DFT results

Crystal, Space group, Case, Functional, Remark, Result
O interstitial near the amorphous La₂O₃/amorphous SiO₂ interface, -, "a-La₂O₃ side, 3.2 Å from interface 1, nearest neighbors 4 La and 1 O (q = +2), 4 La (q = -2)", HSE06, one site in one model; includes a wider rearrangement of the stack; the defect moves or rebonds away from this site; not converged with the cell's size; this method missed its lab check, effective correlation energy U_eff at charge state +1 -1.03 eV
AlH(CH₃)₂* → Al(CH₃)₂* + H* step on Al/Sc-terminated Al₃Sc(111) carrying 2.5 preadsorbed acetylacetonate (acac) ligands per nm², -, "2.03 nm² cell, acac: acetylacetonate", rev-vdW-DF2, "this method missed its lab check on clean surfaces' barriers; the layer rearranges into a higher form than its reference, and a lower one may exist; the clean surface was searched harder than the layer; it binds differently on the clean surface; the clean surface's cell may differ in width", "transition-state destabilization relative to the clean surface, both energies referenced to the gas (positive = less stable) 0.52 eV"
"monoclinic (P21/c) HfO2 with Sr on 3.12% of the cation sites, compensating vacancies on 1.56% of the O sites and uncompensated vacancies on 1.56% of the O sites", -, "stress-free, one quasi-random Hf31SrO62 cell", r²SCAN+rVV10, -, β angle 99.0 degrees; volume per cation site 34.35 Å³
rhodium aluminide, No. 221, Ag at the Al position, optB86b-vdW on r²SCAN geometries, not checked against measurements, "Ag impurity formation energy, referenced to bulk Ag and bulk Al 2.18 eV"
cubic gallium monoarsenide, -, "vanadium at the Ga position, charge -1, spin 3/2, about C3v symmetry, nucleus: As with 3 Ga at 2.42 to 2.44 Å and 1 V at 2.51 Å, 2.51 Å from the atom with the most spin, mean of 3 alike", HSE06, the isotropic part lacks core polarization; in a test radical the isotropic part was over 25% off the all-electron value, ⁷⁵As isotropic hyperfine coupling constant a_iso -45.4 MHz; axial hyperfine interaction parameter b for ⁷⁵As (where A∥ = a + 2b) -2.74 MHz
cubic diamond (carbon), -, "Hg at a substitutional site, charge +1, spin 3/2, about Td symmetry, nucleus: Hg with 4 C at 1.94 Å, part of the defect, 1.94 Å from the atom with the most spin", DD-PBE0 on HSE06 geometries, -, local spin population from Voronoi analysis 0.384 electrons
rutile GeO2, P42/mnm, interstitial K, r²SCAN with HSE06 band edges + a hydrogenic model with r²SCAN's band mass, a lower state may be missing; the host's gap may be too narrow, E(0/+) - E_VBM 3.73 eV; E_CBM - E(0/+) 0.02 eV
ordered Hf₀.₅Zr₀.₅O₂, No. 7, "defect pair of Sc at the Hf position and C at the O position, ordered alloy, lowest-energy configuration for each charge state", r2SCAN, the pair may not be bound; not checked against measurements, "minimum eigenvalue of the elastic dipole tensor P(q = -3), electron chemical potential at the VBM (positive for a defect that expands the host) 5.9 eV; intermediate principal value of the elastic dipole tensor (positive = expansive) for charge state -3, Fermi level at the VBM 19.5 eV; largest principal elastic dipole component, q = -3, Fermi level referenced to and set at the VBM (positive sign for lattice dilation) 20.0 eV"
H interstitial near the amorphous HfO₂/monolayer WS₂ interface, -, "0.4 Å deep on the ML WS₂ side of interface 2, +1 charge state bonded to 1 O, -1 charge state bonded to 1 Hf", HSE06+D3(BJ), one site in one model, "distance from the H atom to its nearest bonded neighbor, S, in the 0 charge state 1.399 Å; intrinsic atomic orbital (IAO) partial charge of H in charge state 0 0.07 e; largest Hirshfeld-projected spin on any one atom, an W atom, charge state 0 0.51 μB"
"H(ads) on Mo₃Si(110) (Si termination, I precoverage 6.7 nm⁻²)", -, 1.35 nm² of surface per periodic cell, rev-vdW-DF2, -, "d_min(H–Mo), adsorbate H to surface Mo 1.91 Å"
c-diindium trioxide, -, "Tc at the In position, q = +2, S = 1, 6-coordinate In site, mean In–O distance 2.19 Å, near-C2 symmetry", PBEsol on HSE06 geometries, -, summed spin population Σρ(In) 0.12 electrons; summed spin population Σρ(O) 0.54 electrons; summed spin population Σρ(Tc) 1.34 electrons
rhombohedral BaTiO3, R3m, Sb on Ti's site, HSE06, this method missed its lab check on levels, ZPL energy for hole capture by the 0 charge state 3.49 eV; Franck–Condon relaxation energy on hole trapping by the 0 charge state 0.94 eV; average phonon energy for hole capture in charge state 0 80 meV; lower-bound Huang-Rhys factor for capture of a hole by the defect with charge 0 11.7; classical barrier for nonradiative hole capture in charge state 0 1.75 eV; photoluminescence peak energy for radiative recombination of a valence-band hole with the defect in charge state 0 2.56 eV